Computed values

Task: estimate the PBEsol result for In3GaAl2N6 [No. 156].
Answer: transverse speed of sound in a polycrystal 3.525 km/s and elastic Debye temperature 497.9 K

Task: estimate the MACE-MPA-0+D3(BJ) (machine-learned potential) result for Li4Zn4As3P [Cm].
Answer: transverse speed of sound in a polycrystal 2.446 km/s and elastic Debye temperature 324.6 K

Q: What does PET-OMat-S (machine-learned potential) give for Rh6Cu3Sn2Si [No. 71]?
A: The transverse speed of sound in a polycrystal is 2.524 km/s and the elastic Debye temperature is 348.1 K.

Q: What does HSE06 give for Mg2HfS3O [No. 8]?
A: The transverse speed of sound in a polycrystal is 2.547 km/s and the elastic Debye temperature is 303.9 K.

Task: estimate the MACE-MPA-0 (machine-learned potential) result for ordered Hf0.5Zr0.5Ni2B2 [No. 65].
Answer: transverse speed of sound in a polycrystal 3.875 km/s and elastic Debye temperature 586.6 K

Q: What does MACE-MPA-0 (machine-learned potential) give for ordered Ga0.25Sc0.25Al0.5N [No. 8]?
A: The transverse speed of sound in a polycrystal is 4.954 km/s and the elastic Debye temperature is 772.1 K.

Q: What does PBEsol give for Ca6SeS4 [No. 12]?
A: The transverse speed of sound in a polycrystal is 3.542 km/s and the elastic Debye temperature is 400.5 K.

Q: What does SevenNet-0 (machine-learned potential) give for Ta3Co2Rh3 [No. 65]?
A: The transverse speed of sound in a polycrystal is 1.584 km/s and the elastic Debye temperature is 218.7 K.

Q: What does PET-OMAD-S (machine-learned potential) give for Nb6RhPt [No. 200]?
A: The transverse speed of sound in a polycrystal is 2.658 km/s and the elastic Debye temperature is 346.3 K.

Task: estimate the HSE06 result for ordered BaZn2Al0.5Ga0.5Sn [No. 38].
Answer: transverse speed of sound in a polycrystal 2.303 km/s and elastic Debye temperature 262.2 K

Task: estimate the SevenNet-l3i5 (machine-learned potential) result for Hf6Mo2WPd3 [No. 65].
Answer: transverse speed of sound in a polycrystal 1.442 km/s and elastic Debye temperature 184.6 K

Task: estimate the MACE-MPA-0 (machine-learned potential) result for Ir8CoRu [No. 83].
Answer: transverse speed of sound in a polycrystal 3.309 km/s and elastic Debye temperature 453.7 K

Task: estimate the MACE-MPA-0 (machine-learned potential) result for SrCdSn2O6 [R3].
Answer: transverse speed of sound in a polycrystal 2.692 km/s and elastic Debye temperature 369.7 K

Task: estimate the PBEsol result for Mg3Cd3HfO8 [No. 12].
Answer: transverse speed of sound in a polycrystal 2.877 km/s and elastic Debye temperature 415.8 K

Task: estimate the PBEsol result for BaCaZnAs2 [No. 36].
Answer: transverse speed of sound in a polycrystal 2.428 km/s and elastic Debye temperature 271.4 K

Task: estimate the SevenNet-0 (machine-learned potential) result for Y10ZnIn [I4/mmm].
Answer: transverse speed of sound in a polycrystal 1.065 km/s and elastic Debye temperature 115.8 K